Calculated properties

Compound  Symmetry  Case  Theory  Remark  Result  observed
Pb5Ba2Te2  P4/nmm  -  r²SCAN+rVV10  -  calculated band gap 0.00 eV  -
VMg2O3  P-3m1  temperature: 300  Boltzmann equation in r²SCAN  without scattering by spins  mean phonon thermal conductivity at 300 K calculated with the r2SCAN functional 27.8 W/(m·K); lowest directional κL at 300 K (r2SCAN, phonon BTE) 24.14 W/(m·K); max/min LTC anisotropy at 300 K (DFT-r2SCAN + BTE) 1.23  -
NaTaO3  R3c  -  r2SCAN meta-GGA  -  G-modulus 79 GPa; E-modulus 199 GPa  -
Re4Mo3W  C2  -  r²SCAN with the coupling to phonons  -  electronic specific heat coefficient γ calculated with r2SCAN 45.72 mJ/(mol K²)  -
VLa3O6  Cmc21  -  r²SCAN+U  -  G-modulus 45 GPa; E-modulus 120 GPa  -
GeTe  P213  no spin  r2SCAN meta-GGA  -  density ρ 6.03 g/cm³; E_coh 3.08 eV/atom  GeTe (R3m): density = 6.14 g/cm³, cohesive energy = 589 kJ/mol (heats of formation)
CoFeSi2  R3  -  r2SCAN meta-GGA  -  compression modulus 235 GPa  -
TaCaS3  Pnma  -  r2SCAN meta-GGA  -  E_form -1.58 eV/atom  -
Ca3Sc4O8  C2/m  -  r2SCAN meta-GGA  -  net spin moment 0.00 μ_B/atom  -
Al2CuNaTe4  Pc  -  r²SCAN+rVV10  -  net spin moment 0.00 μ_B/atom  -
AlTi3N4  Pm-3m  -  linear response in r²SCAN  -  electron-phonon coupling constant 0.73  -
ordered Ga0.2Al0.8As  R3m  -  r²SCAN+rVV10  -  E_form -0.57 eV/atom  -